Simulation summary

Sr2Pd4InAs3 (space group C222), La substituting for Sr, 1 in 6
functional: r2SCAN meta-GGA
lattice constant a: 6.183 Å
lattice constant b: 6.191 Å
lattice constant c: 10.73 Å
mean distance from the doped site to its 17 nearest neighbours: 3.414 Å
change in volume per atom: -0.260 %

monoclinic Ca-Mg-Zn compound CaMg3Zn (space group #11), (010) slab, 8.5 Å thick film
functional: DFT (PBEsol)
surface energy: 0.78 J/m²

orthorhombic Ir6Zn5Ge (iridium zinc germanide) (space group #65), (010) slab, 12.7 Å thick film
functional: DFT (PBEsol)
surface energy: 2.07 J/m²

La3Pt8Ni (space group R-3m), Y substituting for La (20-fold site), 1 in 12
functional: r²SCAN+SOC
density of states within about 0.4 eV of the Fermi level: 0.647 states/eV per atom

hexagonal KCuTe (potassium copper telluride) (space group #187), (11-20) slab, 6.6 Å thick film
functional: r2SCAN meta-GGA
surface energy: 0.37 J/m²

BaSr5O6 (space group C2/m), (010) surface, 5.5 Å film
functional: DFT (PBEsol)
calculated smallest direct gap: 0.875 eV

monoclinic La-Co-Ga compound La3Co2Ga3 (space group #12), (010) slab, 4.4 Å thick film
functional: HSE06 hybrid DFT
density of states within about 0.2 eV of the Fermi level: 0.535 states/eV per atom

hexagonal La-Zn-Sn compound LaZnSn (space group #194), hafnium replacing lanthanum (HfLa) (site 1 of 2), site fraction 1/12
functional: MS-PBEl
density of states within about 0.4 eV of the Fermi level: 0.325 states/eV per atom

rhombohedral Y8GaGe3Te4 (space group #166), tin replacing germanium (SnGe), site fraction 1/6
functional: BEEF-vdW
remark: doubtful: it includes the strain energy of another functional's geometry
substitution energy: 0.67 eV

hexagonal Ti2Co3Si (titanium cobalt silicide) (space group #194), (10-10) slab, 12.4 Å thick film
functional: optB88-vdW
work function: 3.89 eV

monoclinic Co-Cu-Al compound CoCuAl (space group #11)
functional: DFT (PBEsol)
longitudinal speed of sound in a polycrystal: 5.595 km/s
transverse speed of sound in a polycrystal: 2.539 km/s
elastic Debye temperature: 372.4 K

tetragonal Mg2Pt5AsP (space group #99)
functional: r2SCAN meta-GGA
density of states within about 0.4 eV of the Fermi level: 0.282 states/eV per atom